First-principles data

With r²SCAN, we obtain for SrCaAg₂Zn₂ in P3̄m1 an interband ε_2 at 3 eV of 3.7 and an interband ε_2 at 5 eV of 2.8. With r²SCAN, we obtain for Pd₅Zn₂As in Pbam an interband ε_2 at 3 eV of 11 and an interband ε_2 at 5 eV of 6.6. Calculations on BaAuGaGe₂ in I4̄m2 with r²SCAN yield an interband ε_2 at 0.5 eV of 69, an interband ε_2 at 0.75 eV of 39, an interband ε_2 at 1 eV of 19, an interband ε_2 at 1.25 eV of 24, an interband ε_2 at 1.5 eV of 23 and an interband ε_2 at 2 eV of 24. With r²SCAN, we obtain for Pd₄Cu₃Sb₂ in C2/m an interband ε_2 at 0.5 eV of 89, an interband ε_2 at 0.75 eV of 50, an interband ε_2 at 1 eV of 32, an interband ε_2 at 1.25 eV of 22, an interband ε_2 at 1.5 eV of 15 and an interband ε_2 at 2 eV of 12. With r²SCAN, we obtain for YPt₂Al₃ in P6/mmm an interband ε_2 at 3 eV of 7.6 and an interband ε_2 at 5 eV of 8.0. With r²SCAN, we obtain for CaNi₂Al₅ in Immm an interband ε_2 at 3 eV of 18 and an interband ε_2 at 5 eV of 6.6. With r²SCAN, we obtain for LaMg₄In₂ in P4₂/mnm an interband ε_2 at 0.5 eV of 67, an interband ε_2 at 0.75 eV of 40, an interband ε_2 at 1 eV of 35, an interband ε_2 at 1.25 eV of 35, an interband ε_2 at 1.5 eV of 37 and an interband ε_2 at 2 eV of 20. With r²SCAN, we obtain for Mo₂Rh₉Pd in P4/mmm an interband ε_2 at 3 eV of 24 and an interband ε_2 at 5 eV of 5.6.